Calculated properties

Crystal	Symmetry	Theory	Calculated electronic band gap [eV]
Ba4 Bi1 O12 Sn3	Im$\bar{3}$m, cubic	r2SCAN	0.00
Ba3Ta2S8	P2/m	HSE06	1.37
BaRhN	P42/mmc	HSE06	0.00
LiSrSeBr	R-3m	r²SCAN+rVV10	3.82
MnSn2S4	Cmmm	HSE06	0.00
Li7 O6 Pu1	R3, rhombohedral	r2SCAN	1.30
Na1 O3 U1	R3c, rhombohedral	HSE06	3.80
Ge1 Mg2 Ru1	P6$_3$/mmc, hexagonal	r2SCAN	0.00
Ga6 Mn1 Y1	P4/mmm, tetragonal	r2SCAN	0.00
In1 Li1 S4 Te1	Imma, orthorhombic	HSE06	1.30
Bi1 K2 Mg2 Sb1	P4mm, tetragonal	HSE06	1.52
Co1 Mg1 O4 Si1	Pnma, orthorhombic	HSE06	4.53
Br4 Cu1 K1 Rb1	P2$_1$/m, monoclinic	r²SCAN+rVV10	0.36
Fe2NbV3(PO4)6	P1	r²SCAN+U	1.49
Fr1 H2 I1	Pmmn, orthorhombic	r²SCAN+rVV10	4.76
Cu6BeSnS8	F-43m	HSE06	0.00